Calculated properties

interstitial O at the asymmetric 35.4° grain boundary (1 -4 1)/(-11 -4 5) (Σ27) in fcc Cu, site ranked 83 of 91 from the most stable by a learned potential, 1.23 solute atoms per nm² by DFT-r2SCAN (remark: not checked against measurements) → energy of segregation from the most favorable bulk Cu site (negative for exothermic segregation) -0.26 eV